Compound & Case & Functional & Remark & Lowest temperature of the ALD window (scanned from 50 to 400 °C) [°C] & Highest temperature of the ALD window (scanned from 50 to 400 °C) [°C] \\
\hline
thermal ALD MoSi$_2$ from MoF$_5$ + Si$_2$H$_6$ (in that order) on Mo/Si-terminated tetragonal MoSi$_2$(110) & doses: 10 Pa for 2 s then 100 Pa for 10 s, with 5 s purges & a mean-field microkinetic model on RPBE//rev-vdW-DF2 (worse than guessing on published processes) & this model missed its lab check; growth from the precursor alone may be false; some by-products' volatility is assumed; the window has gaps; a dose's limit may be the assumed depth at some temperatures & 125 & 400 \\